Calculated properties

amorphous multicomponent oxide with In, Ga and Zn cations in a mole ratio of 4:1:1, O atom (bonded to 1 In and 2 Ga; 2.62 Å from the defect) at an O vacancy with one H 3.7 Å away (charge -1; as H on metal; the missing O was bonded to 4 In; the metals nearest to the vacant site are Ga at 1.7 Å, In at 1.7 Å, In at 1.8 Å, In at 3.2 Å and Zn at 3.6 Å)
functional: HSE06 on r2SCAN geometries
remark: such values missed their lab check; a learned potential made the glass; it may ionize in a larger cell; metals trap two of the electrons, and in HSE06 such forms are almost never as stable as charge +1
¹⁷O NMR quadrupolar coupling parameter C_Q: 5.51 MHz

amorphous indium gallium oxide with an atomic In:Ga ratio of 1:2, O atom (bonded to 1 In and 2 Ga; 3.12 Å from the defect) at an O vacancy (charge +2; the missing O was bonded to 1 In and 2 Ga; nearest metals Ga at 2.1 Å, Ga at 2.4 Å, Ga at 2.8 Å, In at 3.2 Å and Ga at 3.4 Å)
functional: LAK on r2SCAN geometries
remark: such values missed their lab check; a learned potential made the glass; includes a lasting rearrangement of the glass
¹⁷O NMR quadrupolar coupling parameter C_Q: 5.83 MHz

amorphous gallium zinc oxide with an atomic Ga:Zn ratio of 1:5, O atom (bonded to 4 Zn; 3.48 Å from the defect) at interstitial H (charge -1; as a hydroxyl; nearest metals Zn at 2.5 Å, Zn at 2.5 Å, Zn at 2.6 Å, Zn at 2.6 Å and Zn at 2.9 Å)
functional: LAK on r2SCAN geometries
remark: such values missed their lab check; a learned potential made the glass; it may ionize in a larger cell; metals trap two of the electrons, and in HSE06 such forms are almost never as stable as charge +1; includes a lasting rearrangement of the glass
¹⁷O NMR quadrupolar coupling parameter C_Q: -3.09 MHz

amorphous multicomponent oxide with In, Ga and Zn cations in a mole ratio of 1:4:1, O atom (of a hydroxyl; neighbours Ga at 1.91 Å (which has 4 O), Zn at 2.19 Å (4 O), In at 2.37 Å (6 O); H at 0.989 Å; 0.99 Å from the defect) at interstitial H (charge +1; as a hydroxyl; nearest metals Ga at 2.3 Å, Zn at 2.3 Å, Ga at 2.4 Å, Ga at 2.5 Å and In at 2.8 Å)
functional: r2SCAN
remark: such values missed their lab check; a learned potential made the glass
¹⁷O NMR quadrupolar coupling parameter C_Q: -4.67 MHz
asymmetry parameter η of the electric field gradient tensor: 0.55

amorphous Ga-Zn oxide (Ga:Zn = 1:2), O atom (bonded to 1 Ga and 3 Zn at 1.84 to 2.28 Å), defect-free, quenched sample 3
functional: LAK on r2SCAN geometries
remark: such values missed their lab check; a learned potential made the glass
¹⁷O NMR quadrupolar coupling parameter C_Q: 2.19 MHz

amorphous indium gallium oxide with an atomic In:Ga ratio of 3:1, O atom (bonded to 1 In and 2 Ga; 2.91 Å from the defect) at an O vacancy holding one H (charge -1; as H on metal; the missing O was bonded to 2 In and 2 Ga; nearest metals Ga at 1.8 Å, In at 2.3 Å, In at 2.6 Å, Ga at 3.4 Å and Ga at 3.5 Å)
functional: r2SCAN
remark: such values missed their lab check; a learned potential made the glass; the structure isn't a minimum in HSE06; it may ionize in a larger cell; metals trap two of the electrons, and in HSE06 such forms are almost never as stable as charge +1; includes a lasting rearrangement of the glass
¹⁷O NMR quadrupolar coupling parameter C_Q: 3.80 MHz
asymmetry parameter η of the electric field gradient tensor: 0.30

amorphous indium zinc oxide with an atomic In:Zn ratio of 1:2, O atom (bonded to 2 In and 2 Zn; 2.73 Å from the defect) at an O vacancy with one H 2.5 Å away (charge -1; as H on metal; the missing O was bonded to 1 In and 3 Zn; the metals nearest to the vacant site are In at 1.6 Å, Zn at 1.8 Å, Zn at 1.8 Å, Zn at 2.1 Å and In at 3.4 Å)
functional: HSE06 on r2SCAN geometries
remark: such values missed their lab check; a learned potential made the glass; it may ionize in a larger cell; metals trap two of the electrons, and in HSE06 such forms are almost never as stable as charge +1
¹⁷O NMR quadrupolar coupling parameter C_Q: 2.07 MHz

amorphous Ga-Zn oxide (Ga:Zn = 1:1), O atom (bonded to 1 Ga and 2 Zn; 3.34 Å from the defect) (the higher in coupling of 2 such) at an O vacancy (charge 0; the missing O was bonded to 1 Ga and 3 Zn; nearest metals Zn at 1.5 Å, Zn at 1.6 Å, Zn at 1.9 Å, Ga at 1.9 Å and Zn at 3.7 Å)
functional: LAK on r2SCAN geometries
remark: such values missed their lab check; a learned potential made the glass
¹⁷O NMR quadrupolar coupling parameter C_Q: 5.00 MHz

amorphous multicomponent oxide with In, Ga and Zn cations in a mole ratio of 3:2:1, O atom (bonded to 3 In and 1 Ga; 3.61 Å from the defect) at an O vacancy holding one H (charge -1; as H on metal; the missing O was bonded to 2 In and 1 Ga; nearest metals Ga at 1.7 Å, In at 1.8 Å, In at 2.2 Å, Ga at 3.1 Å and Ga at 3.4 Å)
functional: HSE06 on r2SCAN geometries
remark: such values missed their lab check; a learned potential made the glass; it may ionize in a larger cell; metals trap two of the electrons, and in HSE06 such forms are almost never as stable as charge +1
¹⁷O NMR quadrupolar coupling parameter C_Q: -1.97 MHz

amorphous multicomponent oxide with In, Ga and Zn cations in a mole ratio of 2:1:3, O atom (bonded to 4 In; 3.80 Å from the defect) at an O vacancy holding two H (charge 0; as two H on metals; the missing O was bonded to 3 In and 1 Zn; nearest metals In at 2.0 Å, Zn at 2.3 Å, In at 2.5 Å, In at 2.5 Å and Zn at 2.6 Å)
functional: LAK on r2SCAN geometries
remark: such values missed their lab check; a learned potential made the glass
¹⁷O NMR quadrupolar coupling parameter C_Q: -2.45 MHz

amorphous indium gallium oxide with an atomic In:Ga ratio of 1:1, O atom (bonded to 1 In and 2 Ga; 3.49 Å from the defect) at interstitial H (charge +1; as a hydroxyl; nearest metals Ga at 2.5 Å, In at 2.7 Å, In at 2.7 Å, Ga at 2.8 Å and In at 3.1 Å)
functional: r2SCAN
remark: such values missed their lab check; a learned potential made the glass
¹⁷O NMR quadrupolar coupling parameter C_Q: 4.69 MHz
asymmetry parameter η of the electric field gradient tensor: 0.57

amorphous In-Zn oxide (In:Zn = 1:3), O atom (bonded to 4 Zn at 1.96 to 2.08 Å), defect-free, quenched sample 6
functional: LAK on r2SCAN geometries
remark: such values missed their lab check; a learned potential made the glass
¹⁷O NMR quadrupolar coupling parameter C_Q: 1.73 MHz

amorphous In-Ga-Zn oxide (In:Ga:Zn = 2:1:2), O atom (bonded to 2 In and 1 Ga; 2.90 Å from the defect) at interstitial H (charge -1; as H on metal; nearest metals Zn at 1.7 Å, Zn at 1.8 Å, In at 3.0 Å, Ga at 3.0 Å and In at 3.2 Å)
functional: HSE06 on r2SCAN geometries
remark: such values missed their lab check; a learned potential made the glass; usually not the lowest form at this charge
¹⁷O NMR quadrupolar coupling parameter C_Q: 4.93 MHz

amorphous indium zinc oxide with an atomic In:Zn ratio of 1:1, O atom (bonded to 3 In; 2.80 Å from the defect) at interstitial H (charge -1; as H on metal; nearest metals Zn at 1.7 Å, In at 1.9 Å, Zn at 2.9 Å, Zn at 3.3 Å and Zn at 3.4 Å)
functional: HSE06 on r2SCAN geometries
remark: such values missed their lab check; a learned potential made the glass; usually not the lowest form at this charge; includes a lasting rearrangement of the glass
¹⁷O NMR quadrupolar coupling parameter C_Q: 5.81 MHz

low-density a-InGaZnO$_4$ (ρ = 4.75 g/cm³), O atom (bonded to 2 In and 2 Zn; 3.32 Å from the defect) at an O vacancy (charge +2; the missing O was bonded to 3 In and 1 Ga; nearest metals In at 2.0 Å, In at 2.2 Å, Ga at 2.4 Å, In at 2.8 Å and Zn at 3.6 Å)
functional: LAK on r2SCAN geometries
remark: such values missed their lab check; a learned potential made the glass; includes a lasting rearrangement of the glass
¹⁷O NMR quadrupolar coupling parameter C_Q: -1.30 MHz

amorphous Ga-Zn oxide (Ga:Zn = 2:1), O atom (bonded to 2 Ga and 1 Zn; 3.89 Å from the defect) at interstitial H (charge +1; as a hydroxyl; nearest metals Ga at 2.3 Å, Ga at 2.6 Å, Ga at 2.7 Å, Ga at 3.1 Å and Ga at 3.3 Å)
functional: LAK on r2SCAN geometries
remark: such values missed their lab check; a learned potential made the glass; includes a lasting rearrangement of the glass; the sign means little, as η is near 1
¹⁷O NMR quadrupolar coupling parameter C_Q: -4.54 MHz

amorphous multicomponent oxide with In, Ga and Zn cations in a mole ratio of 2:3:1, O atom (bonded to 2 In and 1 Ga; 3.32 Å from the defect) at an O vacancy (charge +2; the missing O was bonded to 2 In and 1 Ga; nearest metals In at 1.7 Å, Ga at 2.1 Å, In at 2.5 Å, Ga at 2.8 Å and Zn at 3.0 Å)
functional: r2SCAN
remark: such values missed their lab check; a learned potential made the glass; includes a lasting rearrangement of the glass
¹⁷O NMR quadrupolar coupling parameter C_Q: 4.97 MHz
asymmetry parameter η of the electric field gradient tensor: 0.54

amorphous In-Zn oxide (In:Zn = 2:1), O atom (bonded to 3 In and 1 Zn; 3.53 Å from the defect) at interstitial H (charge -1; as a hydroxyl; nearest metals Zn at 2.3 Å, Zn at 2.4 Å, Zn at 2.7 Å, In at 2.7 Å and In at 3.0 Å)
functional: r2SCAN
remark: such values missed their lab check; a learned potential made the glass; it may ionize in a larger cell; metals trap two of the electrons, and in HSE06 such forms are almost never as stable as charge +1
¹⁷O NMR quadrupolar coupling parameter C_Q: 2.89 MHz
asymmetry parameter η of the electric field gradient tensor: 0.73

amorphous indium zinc oxide with an atomic In:Zn ratio of 1:5, O atom (bonded to 4 Zn; 3.21 Å from the defect) at an O vacancy (charge 0; the missing O was bonded to 1 In and 3 Zn; nearest metals Zn at 1.7 Å, In at 1.8 Å, Zn at 2.1 Å, Zn at 2.2 Å and Zn at 3.2 Å)
functional: r2SCAN
remark: such values missed their lab check; a learned potential made the glass; includes a lasting rearrangement of the glass
¹⁷O NMR quadrupolar coupling parameter C_Q: 1.47 MHz
asymmetry parameter η of the electric field gradient tensor: 0.31

amorphous multicomponent oxide with In, Ga and Zn cations in a mole ratio of 1:2:1, O atom (bonded to 1 In, 1 Ga and 1 Zn; 3.05 Å from the defect) at interstitial H (charge -1; as a hydroxyl; nearest metals Ga at 2.2 Å, Zn at 2.4 Å, Zn at 2.5 Å, Ga at 2.5 Å and Zn at 2.6 Å)
functional: r2SCAN
remark: such values missed their lab check; a learned potential made the glass; metals trap two of the electrons, and in HSE06 such forms are almost never as stable as charge +1; includes a lasting rearrangement of the glass
¹⁷O NMR quadrupolar coupling parameter C_Q: 5.54 MHz
asymmetry parameter η of the electric field gradient tensor: 0.28

amorphous multicomponent oxide with In, Ga and Zn cations in a mole ratio of 1:1:4, O atom (bonded to 1 In and 2 Zn; 3.03 Å from the defect) at interstitial H (charge -1; as a hydroxyl; nearest metals Zn at 2.5 Å, Zn at 2.5 Å, In at 2.7 Å, Zn at 2.7 Å and Zn at 2.8 Å)
functional: HSE06 on r2SCAN geometries
remark: such values missed their lab check; a learned potential made the glass; metals trap two of the electrons, and in HSE06 such forms are almost never as stable as charge +1; includes a lasting rearrangement of the glass
¹⁷O NMR quadrupolar coupling parameter C_Q: 4.58 MHz

In$_2$O$_3$ (amorphous), O atom (bonded to 4 In; 3.42 Å from the defect) at an O vacancy (charge +2; the missing O was bonded to 3 In; nearest metals In at 2.0 Å, In at 2.1 Å, In at 2.2 Å, In at 3.4 Å and In at 3.6 Å)
functional: r2SCAN
remark: such values missed their lab check; a learned potential made the glass
¹⁷O NMR quadrupolar coupling parameter C_Q: -1.11 MHz
asymmetry parameter η of the electric field gradient tensor: 0.41

amorphous In-Ga-Zn oxide (In:Ga:Zn = 10:1:1), O atom (bonded to 1 In, 1 Ga and 1 Zn; 3.42 Å from the defect) at interstitial H (charge -1; as H on metal; nearest metals In at 1.8 Å, Zn at 2.2 Å, In at 2.8 Å, In at 3.2 Å and In at 3.2 Å)
functional: HSE06 on r2SCAN geometries
remark: such values missed their lab check; a learned potential made the glass; usually not the lowest form at this charge; includes a lasting rearrangement of the glass
¹⁷O NMR quadrupolar coupling parameter C_Q: 5.05 MHz

amorphous In-Ga-Zn oxide (In:Ga:Zn = 3:1:1), O atom (bonded to 3 In and 1 Ga; 2.84 Å from the defect) at an O vacancy with one H 3.6 Å away (charge -1; as H on metal; the missing O was bonded to 3 In; the metals nearest to the vacant site are Ga at 1.7 Å, In at 1.7 Å, In at 2.3 Å, In at 3.1 Å and In at 3.1 Å)
functional: HSE06 on r2SCAN geometries
remark: such values missed their lab check; a learned potential made the glass; it may ionize in a larger cell; metals trap two of the electrons, and in HSE06 such forms are almost never as stable as charge +1
¹⁷O NMR quadrupolar coupling parameter C_Q: -3.28 MHz